DFT results

With r²SCAN+rVV10, we obtain for a tetragonal AgAuF4(112)/tetragonal BaCu2O2(112) stack an interface separation energy of 2.32 J/m2, a shortest nearest-neighbor distance across the interface of 1.81 Å and an interface dipole potential step ΔV of 1.54 eV.
With r²SCAN+rVV10, we obtain for a cubic SrMg(110)/tetragonal InGaAs2(100) [zincblende (110)] stack (remark: this method failed a lab check: work of separation) an interface separation energy of 1.80 J/m2.
Calculations on a cubic NiAl(111)/rhombohedral InSe(0001) stack with r²SCAN+rVV10 (remark: this method failed a lab check: work of separation) yield an interface separation energy of 1.25 J/m2.
Calculations on P impurity at the As site of the TiN(001)/In0.5Ga0.5As(001) heterointerface (0.72×10¹⁴ per cm²) with DFT-r2SCAN (remark: an idealized interface; this method failed its lab check on Si and Ge) yield a bulk-to-interface segregation energy ΔE_seg (In0.5Ga0.5As bulk reference) of -0.10 eV.